Computed values

Zr6CuBi2 (P-62m) (pair: Bi Cu) was studied in PET-MAD, in a cluster expansion on structures that the potential relaxed and DFT didn't, where its cluster-expansion antisite content at 1000 K based on a machine-learning force field equals 0.0 % and its ordering energy from an MLIP-based cluster expansion equals 103 meV/atom.